Simulation summary

We ran HSE06 on InBaNaAs2 (space group #12) and found that its calculated bandgap is 1.6 eV.